Formula; Symmetry; Method; Result
AlFeNbNi; No. 216; r²SCAN + spin-orbit coupling; "mL(Fe) with spins along the a direction 0.012 μ_B; mL(Ni) with spins along the a direction 0.038 μ_B"
Ga8LaNi4; No. 139; r²SCAN; N(EF) 0.36 per eV per atom
CrV2Se6; C2/m; r²SCAN+rVV10; "C11 45.7 GPa; C12 20.0 GPa; C13 36.2 GPa; C22 117 GPa; C23 21.2 GPa; C33 63.9 GPa"
CaLa2O6V; No. 14; r²SCAN+U; "average Bader volume per Ca atom 10.7 Å^3; average Bader volume per La atom 18.3 Å^3; average Bader volume per V atom 6.8 Å^3; average Bader volume per O atom 13.3 Å^3"
Sc3WO7; C2221; r²SCAN+U; "computed smallest direct gap 1.82 eV; computed SOC-corrected band gap 1.72 eV"
Cd2GaPd; No. 194; r²SCAN; ΔEf -0.33 eV atom⁻¹
Bi2CuIrO6; No. 14; r²SCAN; "log-log slope of magnetic moment versus volume 1.33; bulk modulus of elasticity 90.2 GPa"
Tl4As; P4/nbm; r²SCAN+rVV10; "R at λ = 450 nm 63 %; R at λ = 550 nm 59 %; R at λ = 633 nm 61 %; R at λ = 650 nm 61 %"
N4NbZr4; No. 87; r²SCAN; "real permittivity ε′ at 633 nm -4.4; imaginary relative permittivity (2nk) at 633 nm 22"
CaCl6CsIn; No. 149; r²SCAN+rVV10; "density of states effective mass for electrons 0.90 m_0; effective conduction band density of states (300 K) 2.1e+19 cm^-3; energy separation between the two lowest conduction bands 2.43 eV; effective hole mass 22 m_0; hole DOS mass mdh 25 m_0; hole effective density of states (Nv) at 300 K 3.2e+21 cm^-3"
GeLiNdO4; No. 60; r²SCAN shifted to the HSE06 gap; "n (E ∥ a, λ = 589 nm) 1.89; refractive index n along [010] at λ = 589 nm 1.90; refractive index nc at 589 nm 1.89"
CoNbZn; No. 189; r²SCAN; "niobium electric field gradient (Vzz) 1.34 ×10²¹ V/m²; asymmetry parameter of the electric field gradient at Nb 0.24; absolute value of eQV_zz/h at the niobium nucleus 10.4 MHz; highest NQR transition frequency for Nb 1.72 MHz; zinc electric field gradient (Vzz) 1.84 ×10²¹ V/m²; asymmetry parameter of the electric field gradient at Zn 0.67"